Computed values

the reaction Rh(hfac)(CO)* → Rh(hfac)* + CO* on Rh(211) (hfac: hexafluoroacetylacetonate) was studied in rev-vdW-DF2, where its Rh-C distance in the transition state (breaking bond) equals 2.41 Å, its magnitude of the transition state's imaginary frequency (rigid slab) equals 171 cm-1, its net Bader charge on the adsorbate in the transition state equals -0.81 e and its zero-point correction to the forward barrier equals -0.01 eV.